Computed values

With r2SCAN+rVV10, we obtain for LiTaO3 (R-3c) a rigidity modulus of 112 GPa and a Young modulus of 275 GPa. In the lab, LiTaO3 (R3c) shows a Young's modulus of 200 GPa (approximate value). In the lab, LiTaO3 (trigonal, R3c) shows a shear modulus of 92.02 GPa (298 K, Hill average of measured adiabatic single-crystal elastic constants).
With HSE06+D3, we obtain for BeSiS3 (Cmc21, #36) a ΔEf of -0.80 eV/atom.
With r2SCAN+rVV10, we obtain for Y15Bi4Mg5AsSe15 (P4/mmm, #123) a ΔEf of -1.60 eV/atom.
With derived from perturbation theory for the dielectric response (r2SCAN), we obtain for V7SbO20 (P1) a maximum refractive index n over all polarization directions of 2.51 and a maximum principal value of the vanadium Born effective charge tensor of 10.59 e.
Calculations on PbSn2O6 (P321) with HSE06 hybrid DFT yield a DIBL of the nFET of 36 mV/V, an electron drift mobility along the source–drain axis of 389 cm²/(V s), a channel electron scattering rate Γ_POP due to polar optical phonons of 26.6 per ps and a SS (nFET) of 66 mV per decade.
Calculations on Hf2ZrCoNi2InBi2 (Cm, #8) (temperature: 300) with Boltzmann equation in PET-MAD, on a structure that the potential relaxed and DFT didn't yield a Tr(κL)/3 at 300 K (BTE, ML interatomic potential) of 8.80 W/(m K), a BTE-calculated κ_latt in the direction of easiest heat flow at 300 K (ML interatomic potential) of 9.77 W/(m K), a phonon thermal conductivity κph in the direction where it is lowest, from the Boltzmann equation with an ML potential at 300 K of 8.18 W/(m K), a κL,max/κL,min at 300 K (MLIP, BTE) of 1.19, a κL,avg (300 K, isotopically pure, BTE, MLIP) of 8.86 W/(m K) and a mean relative phonon linewidth at 300 K (BTE, machine-learning potential) of 0.76 %.
With r2SCAN meta-GGA, we obtain for a (110) slab of Lu2Si2O7 (C2/m, #12) an ionization potential (IP) of 6.83 eV.
With r2SCAN meta-GGA, we obtain for Ir2Pt6BeSi3 (F-43m, #216) a rigidity modulus of 85 GPa and a Young modulus of 228 GPa.
With r2SCAN, for the best-conducting or the mean polarisation, we obtain for Ac2Te3S2 (Cmcm, #63) (wavelength: 633, thickness: 10) (remark: above a zero of ε1 at 2.92 eV that is too damped to count) a lowest plasmon energy for the most conductive or the average polarisation of 12.10 eV.
Calculations on In2TiS5 (P-1, #2) with HSE06 hybrid DFT yield a calculated smallest valence-to-conduction band separation at the same k-point of 1.60 eV.
With r2SCAN meta-GGA, we obtain for Y7In2CN4 (P-3m1, #164) a cell volume per atom of 18.8 Å3/atom.
With r2SCAN meta-GGA, we obtain for a (100) slab of TeO2 (P41212, #92) a surface formation energy of 0.35 J/m2.
Calculations on a (103) slab of Hg2PoSe (I-42d, #122) with r2SCAN+rVV10 yield a surface formation energy of 0.29 J/m2.
With r2SCAN meta-GGA, we obtain for Ir2FeSn (I4/mmm, #139) a magnetic moment of 1.02 μB/atom.
With r2SCAN meta-GGA, we obtain for MgAl2SiP4 (I-4, #82) a magnetic moment of 0.00 μB/atom.
With Boltzmann equation in r2SCAN, with Hf's mass set to 47.9, we obtain for TlHfO(AsO4) (Pna21, #33) (temperature: 300, mass of: Hf, mass: 47.9) a mean phonon Γ/ω at 300 K (r2SCAN BTE, atomic mass of one species altered) of 5.40 %, a share of κ_lat due to interband phonon tunnelling at 300 K (r2SCAN, Boltzmann equation, mass substitution on one element) of 66.84 %, a four-phonon contribution to the total scattering rate of heat-carrying phonons at 300 K with one element's mass modified (BTE, r2SCAN) of 17.2 % and a phonon MFP at 50% κL accumulation at 300 K from the r2SCAN BTE with the atomic mass of one element modified of 0.9 nm.
Calculations on CaHgO2 (R-3m, #166) with r2SCANh (remark: without LO-TO splitting) yield a maximum zone-center phonon frequency (no LO-TO splitting) of 681 cm^-1.
Calculations on Ag2ZnSiTe4 (I-42m, #121) (temperature: 300) with r2SCAN meta-GGA yield a κL along the highest-κ direction at 300 K (r2SCAN, BTE) of 1.58 W/(m K), an isotopically pure average lattice thermal conductivity at 300 K (r2SCAN, BTE) of 1.44 W/(m K), a relative weight of four-phonon processes in the scattering of heat-conducting phonons at 300 K (r2SCAN Boltzmann transport) of 21.6 %, a phonon MFP at 50% of cumulative κL at 300 K from the Boltzmann transport equation with r2SCAN of 33.9 nm, a lattice thermal conductivity along the a axis at 300 K from the Boltzmann transport equation with r2SCAN of 1.58 W/(m K) and a κL along b at 300 K (r2SCAN, phonon BTE) of 1.58 W/(m K).
With r2SCAN+rVV10, we obtain for ordered TlGa0.5Al0.5Te2 (I-42m, #121) a rigidity modulus of 17 GPa and a Young modulus of 43 GPa.
With HSE06 hybrid DFT, we obtain for CaB2O4 (Pbcn, #60) (temperature: 300) a κL along c at 300 K (HSE06, phonon BTE) of 1.98 W/(m K).
With r2SCAN+U, we obtain for MgVO2 (P4/mmm) a rigidity modulus of 120 GPa and a Young modulus of 293 GPa.
Calculations on TaSi2N4 (R3m, #160) with r2SCAN meta-GGA yield a magnetic moment of 0.00 μB/atom.
With HSE06 hybrid DFT, we obtain for LiZn2AlS4 (I-4, #82) a cell volume per atom of 19.8 Å3/atom.
Calculations on the (110) surface of Y5SiS4 (I4/m) with r2SCAN meta-GGA yield an E_vac − EF of 2.21 eV.
Calculations on B31 RhSi with r2SCAN meta-GGA yield an upshift of the highest-wavenumber Raman line at 1% compressive linear strain of 22.1 cm^-1.
With r2SCAN+rVV10, we obtain for K3BaCoHf4O12 (P3m1, #156) a rigidity modulus of 49 GPa and a Young modulus of 131 GPa.
Calculations on LuCuO3 (Pnma, #62) with an independent-particle absorption spectrum (r2SCAN+U+rVV10) yield a theoretical maximum solar cell efficiency for a film 30 nm thick of 25.9 %.
Calculations on Ca2BeSi3 (P6/mmm) with r2SCAN meta-GGA yield a cell volume per atom of 19.6 Å3/atom.
Calculations on Y3CNS (P3m1, #156) (wavelength: 850, thickness: 600, diameter: 5, bias: 1.2, gap: HSE06, bands: hse06) with a photodiode's simulation (drift-diffusion, with HSE06's gap and carriers and r2SCAN's spectrum) yield a photodetector bandwidth of 33.66 GHz, a quantum efficiency under 850 nm illumination of 100 %, an efficiency-bandwidth product of 33.66 GHz and a photocurrent density at saturation of 20373.4 A/cm².
Calculations on LiVS2 (R3m, #160) with r2SCAN meta-GGA yield a rigidity modulus of 54 GPa and a Young modulus of 126 GPa.
With r2SCAN+rVV10, we obtain for MgCdZnP2 (P3m1) a bulk modulus B of 71 GPa.
Calculations on Cs2ZnAlAs2Br (I-4m2, #119) with r2SCAN meta-GGA yield a density of 4.67 g/cc, a ΔE vs. competing phases of 6 meV per atom and a cohesive energy (E_coh) of 2.96 eV/atom.